First-principles data

[ωB97M-V//ωB97X-D3(BJ)] gaseous Mg(SiMe3), name: (trimethylsilyl)magnesium (remark: not checked against measurements): EA (adiabatic) = 0.96 eV